Calculated properties

crystal	space group	case	method	result
AlB2-type tantalum diboride	-	under uniaxial strain of +2.4% in the [11-20] direction	r²SCAN	density of states within about 0.2 eV of the Fermi level 0.322 states/eV per atom; mean Fermi velocity 8.935 10⁵ m/s; energy relative to the unstrained cell 7.895 meV/atom; uniaxial stress, positive in tension 11.19 GPa
thallium ruthenium oxide Tl4RuO4	C2/m	-	r²SCAN	density of states within about 0.2 eV of the Fermi level 0.230 states/eV per atom; largest spin moment on one atom 1.596 μB
intermetallic PdAuSn2	P-3m1	2 GPa	GGA-PBEsol	density of states within about 0.2 eV of the Fermi level 0.345 states/eV per atom; mean Fermi velocity 9.565 10⁵ m/s; shear modulus (Hill average) 29.27 GPa; Young's modulus (Hill average) 81.09 GPa; elastic constant C11 139.7 GPa; elastic constant C12 111.6 GPa
intermetallic Ti2Ag3	I4/mmm	10 GPa	GGA-PBEsol	density of states within about 0.2 eV of the Fermi level 0.946 states/eV per atom; spin polarisation near the Fermi level -7.70 %; largest spin moment on one atom 0.451 μB